Simulation summary

TiRuO3 [Cc] by revTPSS -> calculated band gap 0.89 eV
VHfCN [P4/mmm], -1% biaxial strain in the (001) plane by MACE-MPA-0 (machine-learned potential) -> strain energy 4.076 meV per atom, direction-averaged in-plane stress σip (positive for tension) -6.227 GPa
SnZnO2 [P4mm] by DFT (LDA) -> density of states N(E) averaged over approximately EF ± 0.4 eV 0.165 states/eV per atom
K3TiF7 [P4/mbm] by DFT-PBEsol (remark: without LO-TO splitting) -> ω_max(Γ) 640 cm⁻¹